{"compound": "Ca2RhPt3Si4", "space_group": "No. 115", "method": "r2SCAN meta-GGA", "elastic stiffness C11 [GPa]": 214, "elastic stiffness C12 [GPa]": 98.2, "elastic stiffness C13 [GPa]": 115, "elastic stiffness C33 [GPa]": 226, "elastic stiffness C44 [GPa]": 68.7, "elastic stiffness C66 [GPa]": 67.2}